Simulation summary

Q: What does r2SCAN give for Cd5STe4 [I-4m2]?
A: The volume per atom is 33.1 Å3/atom.

Task: estimate the HSE12s result for the (11-20) surface of MgCd4S5 [R3m] (8.2 Å thick film).
Answer: IP 6.78 eV

Task: estimate the HSE06 result for Sb(Te) in Cu3NbSe3Te [R3m] (site fraction 1/4) (remark: doubtful: it includes the strain energy of another functional's geometry).
Answer: substitution energy 2.00 eV

Q: What does r2SCAN give for the (11-20) surface of RbMgRhCl6 [P312] (12.5 Å thick film)?
A: The surface formation energy is 0.38 J/m^2.